DFT results

Calculations on Gd4PbSe3 in R-3m, no. 166 with r2SCAN+rVV10 yield a formation enthalpy of -1.7 eV per atom.
With r2SCAN, we obtain for VTl3O4 in I-42m, no. 121 a net magnetization of 0.0 μ_B/atom.
Calculations on Pb3LiSiSe4Br3(20-21) surface in P-3, no. 147 with r2SCAN yield a γ_surf of 0.2 J/m^2.
With r2SCAN+rVV10, we obtain for ZnNaCsGeP4 in I-4, no. 82 a formation enthalpy of -0.4 eV per atom.
With r2SCAN, we obtain for Mo7TaGe4Si12(001) surface in I4/mmm, no. 139 a γ_surf of 2.0 J/m^2.
Calculations on Ti4CaSiN3 in Pmma, no. 51 with r2SCAN yield a net magnetization of 0.0 μ_B/atom.
Calculations on Co3Ge2Sb(11-20) surface in P6/mmm, no. 191 (slab: large) with r2SCAN yield a H adsorption energy (r2SCAN) of -0.63 eV, a Cl adsorption energy (r2SCAN) of -1.90 eV and a r2SCAN-calculated ΔΔE_ads(H − Cl) of 1.26 eV.
With r2SCAN+U, we obtain for elpasolite CrNaRb2F6 (remark: the magnetic order is undecided) a net magnetization of 0.3 μ_B/atom.
With RPBE, we obtain for Fe4Th3CeSi4(001) surface in P4mm, no. 99 (remark: on the Th side of (001), next to Fe, Si and Th) a DFT-RPBE energy of side-by-side N2 dissociation products of -1.06 eV.
Calculations on Hf7Ge16SiO48 in P2 with r2SCAN yield a D_calc of 5.42 g/cm3, a decomposition energy ΔEd (compound minus competing phases) of 100 meV/atom and an atomisation energy per atom of 5.78 eV per atom.
Calculations on HgOS in P2_1, no. 4 with HSE06 yield a calculated electronic band gap of 1.9 eV.
With r2SCANh, we obtain for W7HfThCa23O48 in P-1, no. 2 a D_calc of 5.41 g/cm3 and a decomposition energy ΔEd (compound minus competing phases) of 49 meV/atom.
Calculations on Nb4MoGe5Sb5 in P4/n with r2SCAN yield a modulus of elasticity in shear of 90 GPa and a Young modulus of 221 GPa.
Calculations on ZnCd2Mg2Li5Te5Br5 in Pmm2, no. 25 with r2SCAN yield a D_calc of 3.95 g/cm3, a decomposition energy ΔEd (compound minus competing phases) of 35 meV/atom and an atomisation energy per atom of 2.86 eV per atom.
With HSE06, we obtain for BSe in R-3m, no. 166 a calculated electronic band gap of 2.6 eV.
With r2SCAN (on a learned potential's structures, which DFT didn't relax again where its forces were small, with any size correction from that potential's own relaxations), we obtain for Be4B6O13 in I-43m, no. 217 (ion: Cu, by: interstitial, directions: 1) a copper interstitial migration energy along the most favorable pathway of 4.53 eV.